First-principles data

Q: What does OFR2 give for IrFe6Hf (space group P4/mmm) (lattice parameters set to VFe6Ir values)?
A: The magnetization M is 1.66 Bohr magnetons per atom.

Q: What does r²SCAN give for NiIrFeV (space group Pmmm) (+0.5% equibiaxial strain in (001)) (remark: doubtful)?
A: The magnetization M is 0.44 Bohr magnetons per atom.

Task: estimate the r²SCAN result for Co13Ir3 (space group Cmm2).
Answer: magnetization M 1.54 Bohr magnetons per atom

Q: What does LDA (VWN) give for VSe (vanadium monoselenide) (space group P6_3/mmc) (remark: not the ground state)?
A: The magnetization M is 1.20 Bohr magnetons per atom.

Q: What does r²SCAN give for WCoF6 (space group R-3) (lattice parameters set to CoCrF6 values)?
A: The magnetization M is 0.12 Bohr magnetons per atom.

Task: estimate the PBEsol+SOC result for AlFe2Hf (space group Fm-3m).
Answer: magnetization M 0.22 Bohr magnetons per atom

Q: What does mBEEF give for Sb2RuFeO6 (space group P4/mmm)?
A: The magnetization M is 0.63 Bohr magnetons per atom.

Task: estimate the GGA-PBEsol result for Co2AlSn (space group P4/mmm) (P4/mmm order with 33% unlike pairs).
Answer: magnetization M 0.31 Bohr magnetons per atom

Q: What does GGA-PBEsol give for Ni5Pt2Co (space group I4/mmm)?
A: The magnetization M is 0.69 Bohr magnetons per atom.

Q: What does optB88-vdW give for tetragonal bismuth ferrite (under uniaxial strain of +1.5% in the [100] direction)?
A: The magnetization M is 0.00 Bohr magnetons per atom.
Experimentally, BiFeO3 (perovskite) has a saturation moment per atom of 0.01 μB (in a saturating field, 5 K, weak ferromagnetism of canted antiferromagnet, epitaxial film, SQUID magnetometry).

Task: estimate the GGA-PBEsol result for MnN2Se2 (space group P-3m1).
Answer: magnetization M 0.58 Bohr magnetons per atom

Task: estimate the r2SCAN+rVV10 result for MnGeSe4 (space group C2/m).
Answer: magnetization M 0.47 Bohr magnetons per atom

Task: estimate the GGA-PBEsol result for Ni6FeCr (space group P4/mmm).
Answer: magnetization M 0.82 Bohr magnetons per atom

Q: What does optB88-vdW give for VHf3O8 (space group P-4m2)?
A: The magnetization M is 0.08 Bohr magnetons per atom.

Task: estimate the optB86b-vdW result for Bi3RhMn (space group Cmmm).
Answer: magnetization M 0.81 Bohr magnetons per atom

Q: What does GGA-PBEsol give for Fe8TiHf3 (space group R3m) (+1.5% equibiaxial strain in (10-10)) (remark: doubtful)?
A: The magnetization M is 1.00 Bohr magnetons per atom.

Q: What does r2SCAN+SOC give for IrFe6V (space group P4/mmm) (remark: doubtful)?
A: The magnetization M is 1.80 Bohr magnetons per atom.

Task: estimate the r2SCAN+SOC result for FePd2Ni (space group P2/m).
Answer: magnetization M 1.14 Bohr magnetons per atom

Q: What does HSE give for Cu2Ni3Co (space group P-3m1)?
A: The magnetization M is 0.83 Bohr magnetons per atom.

Task: estimate the r²SCAN result for Pt2Rh3Co2 (space group C2/m).
Answer: magnetization M 0.96 Bohr magnetons per atom

Q: What does optB88-vdW give for V4Se7S (space group P3m1) (ferromagnetic order)?
A: The magnetization M is 0.31 Bohr magnetons per atom.

Task: estimate the rVV10 result for Na2OsCl6 (space group R-3) (-1.5% biaxial strain in the (0001) plane).
Answer: magnetization M 0.22 Bohr magnetons per atom

Q: What does HSE give for Ni2P2O7 (space group C2/m)?
A: The magnetization M is 0.36 Bohr magnetons per atom.

Task: estimate the r2SCAN0 result for TaCrSr2O6 (space group Fm-3m) (↑↓↑↓ spin stacking of (001) planes).
Answer: magnetization M 0.00 Bohr magnetons per atom

Task: estimate the rVV10 result for Ni2CoMn (space group C2/m).
Answer: magnetization M 1.25 Bohr magnetons per atom

Q: What does HSE give for Co5Pt6Si (space group Cmmm)?
A: The magnetization M is 1.03 Bohr magnetons per atom.

Q: What does GGA-PBEsol give for CrCa2O4 (space group I4/mmm)?
A: The magnetization M is 0.26 Bohr magnetons per atom.

Q: What does HSE give for BaCaFeN2 (space group C2/m)?
A: The magnetization M is 0.40 Bohr magnetons per atom.

Q: What does PBEsol+SOC give for TiW2S2Se2Te2 (space group P3m1)?
A: The magnetization M is 0.02 Bohr magnetons per atom.

Task: estimate the LDA+U result for MnTiO3-II (under 7.5 GPa pressure).
Answer: magnetization M 0.00 Bohr magnetons per atom

Task: estimate the TM result for PdPt6Fe5 (space group Cmmm).
Answer: magnetization M 1.50 Bohr magnetons per atom

Task: estimate the GGA-PBEsol result for MnNa3O4 (space group I-42m).
Answer: magnetization M 0.25 Bohr magnetons per atom